cleavage of CH3CH2I* into CH2CH2I* and H* on the (111) face of iridium predosed with 2.5 Me-amd per square nanometre, 1.61 nm² cell, Me-amd: N,N'-dimethylacetamidinate; optB88-vdW//rev-vdW-DF2 (remark: the same calculation in rev-vdW-DF2 missed its lab check on clean surfaces' barriers; the clean surface's cell may differ in width); transition-state destabilisation relative to the clean surface, both energies referenced to the gas (positive = less stable): 0.90 eV